Calculated properties

According to r2SCAN+SOC, Pd₇GaAs₂ (space group #139) has a computed energy band gap of 0.00 eV. According to HSE, NbAu₂ (space group #139) has a computed energy band gap of 0.00 eV. At the SCAN+rVV10 level, a (112̄0)-oriented surface of CrWCN (space group #156) (7.0 Å thick film) shows a computed energy band gap of 0.00 eV. At the r²SCAN level, Ni₄Au₂Cu₃ (space group #12) shows a computed energy band gap of 0.00 eV. According to optB88-vdW, a (110)-oriented surface of Cd₂SPo (space group #122) (4.4 Å thick film) has a computed energy band gap of 2.03 eV. According to GGA-PBEsol, a (100)-oriented surface of SrTiNiAs₂ (space group #119) (5.9 Å thick film) has a computed energy band gap of 0.00 eV. According to HSE, a (010)-oriented surface of Mg₅VO₆ (space group #12) (4.5 Å thick film) has a computed energy band gap of 0.00 eV. At the HSE level, ZrCo4P2 (space group P42/mnm) shows a computed energy band gap of 0.00 eV. At the r2SCAN+SOC level, a (001)-oriented surface of Nb₂B₃ (space group #63) (9.3 Å thick film) shows a computed energy band gap of 0.00 eV. According to r²SCAN, a (001)-oriented surface of PdAu₃In (space group #63) (7.9 Å thick film) has a computed energy band gap of 0.00 eV. According to r2SCAN+SOC, Hf₂Zr₂GaSi (space group #5) has a computed energy band gap of 0.00 eV. According to WC, a (100)-oriented surface of SrVCoP₂ (space group #119) (5.7 Å thick film) has a computed energy band gap of 0.00 eV. According to HSE03, VCu₄Ru₄ (space group #139) has a computed energy band gap of 0.00 eV. At the rVV10 level, GaSnTe (space group C2/m) shows a computed energy band gap of 0.00 eV. According to HSE, a (110)-oriented surface of Zr₄TiIn₅ (space group #123) (8.7 Å thick film) has a computed energy band gap of 0.00 eV. At the HSE level, a (001)-oriented surface of Pd₄P (space group #88) (11.1 Å thick film) shows a computed energy band gap of 0.00 eV.